Computed values

Calculations on AlGaNP (space group P3m1, trigonal) with WC (remark: doubtful: it includes the strain energy of another functional's geometry) yield an E<sub>mix</sub> (ref. Al<sub>2</sub>NP and Ga<sub>2</sub>NP, both P3m1) of 39.17 meV/atom. Calculations on AlGa<sub>3</sub>N<sub>2</sub>P<sub>2</sub> (space group P3m1, trigonal) with PBEsol (remark: doubtful: the cell and its end members may not have kept one structure) yield an E<sub>mix</sub> (ref. Al<sub>2</sub>NP and Ga<sub>2</sub>NP, both P3m1) of 31.29 meV/atom.